DFT results

r2SCAN+U, with a core hole gives ZnFeO2 (P-4m2, #115) (element: Fe) a range of Fe 2p3/2 core-level binding energies across sites (r2SCAN+U) of 0.00 eV.